Computed values

With DFT-r2SCAN, we obtain for the Mo_V defect in Ca2VIr3 in P63/mmc (1 out of 6) a substitution energy E_sub of 0.53 eV. Calculations on Ge substituting for Sb in Zr5Ga2Sb in Fmmm (1 in 4) with DFT-PBEsol yield a substitution energy E_sub of 0.27 eV.